Task: estimate the r2SCAN+D4 result for mercurous sulfate (No. 51).
Answer: DOS effective mass of electrons m_de 0.39 mₑ, minimum interband spacing to the next-higher band over near-edge electron states 1.61 eV, lightest principal electron mass 0.20 mₑ, electron effective mass in the heaviest direction 0.61 mₑ, CB to CB+1 separation ΔE at the CBM k-point 1.84 eV and DOS effective mass m_d* for holes 0.61 mₑ

Q: What does DFT (r2SCAN) give for Ba2HgWO6 (R-3)?
A: The DOS effective mass of electrons m_de is 0.89 mₑ, the lightest principal electron mass is 0.43 mₑ, the electron effective mass in the heaviest direction is 0.44 mₑ, the CB to CB+1 separation ΔE at the CBM k-point is 0.84 eV, the DOS effective mass m_d* for holes is 5.12 mₑ and the hole effective mass in the lightest direction is 0.81 mₑ.

Q: What does DFT (r2SCAN) give for Ba2ZrPoO6 (R-3)?
A: The DOS effective mass of electrons m_de is 1.34 mₑ, the lightest principal electron mass is 0.49 mₑ, the electron effective mass in the heaviest direction is 0.59 mₑ, the CB to CB+1 separation ΔE at the CBM k-point is 0.37 eV, the DOS effective mass m_d* for holes is 0.71 mₑ and the hole effective mass in the lightest direction is 0.45 mₑ.

Task: estimate the DFT (r2SCAN) result for HgAs2O6 (No. 162).
Answer: DOS effective mass of electrons m_de 0.23 mₑ, lightest principal electron mass 0.23 mₑ, electron effective mass in the heaviest direction 0.24 mₑ, CB to CB+1 separation ΔE at the CBM k-point 4.06 eV, DOS effective mass m_d* for holes 6.98 mₑ and hole effective mass in the lightest direction 0.74 mₑ